{"formula": "BaPbGe2", "sg": "C2/m, No. 12", "xc": "PET-OMAD-S (machine-learned potential)", "remark": "doubtful: the cell and its end members may not have kept one structure", "ΔE_mix vs. R-3m BaPb3 and R-3m BaGe3 [meV per atom]": 62.22}